When TlCrP<sub>2</sub>O<sub>7</sub> in #14 is calculated with r²SCAN+U, the shear modulus G is 47.5 GPa, the E is 116 GPa, the Poisson's ratio ν is 0.22, the ρ<sub>calc</sub> is 4.86 g cm⁻³, the hydrostatic bulk modulus is 68.1 GPa and the universal elastic anisotropy index is 0.64.
When C18H12O14Y2 in P-1 is calculated with r²SCAN+rVV10, the shear modulus G is 13.3 GPa, the E is 35.2 GPa, the Poisson's ratio ν is 0.33, the ρ<sub>calc</sub> is 2.14 g cm⁻³, the hydrostatic bulk modulus is 25.0 GPa and the universal elastic anisotropy index is 4.7.
When Ca2Rh2In3 in C2/m is calculated with r2SCAN meta-GGA, the shear modulus G is 30.5 GPa, the E is 80.2 GPa, the Poisson's ratio ν is 0.32, the ρ<sub>calc</sub> is 6.72 g cm⁻³, the hydrostatic bulk modulus is 69.2 GPa and the universal elastic anisotropy index is 1.6.
When Ni(BrO4)2·6H2O in P-3 is calculated with r²SCAN+rVV10, the shear modulus G is 9.9 GPa, the E is 26.2 GPa, the Poisson's ratio ν is 0.33, the ρ<sub>calc</sub> is 2.91 g cm⁻³, the hydrostatic bulk modulus is 25.2 GPa and the universal elastic anisotropy index is 0.77.